| compound | space group | case | functional | remark | result |
|---|---|---|---|---|---|
| wurtzite aluminium nitride | - | (0001) in-plane biaxial strain of -0.8% | AM05 | - | wavenumber of the lowest-lying optical phonon at the Brillouin zone centre (negative if imaginary) 231.5 cm⁻¹ |
| InCu | Pm-3m | - | PET-OMat-S (machine-learned potential) | without LO-TO splitting | highest Γ-point phonon frequency 118 cm⁻¹ |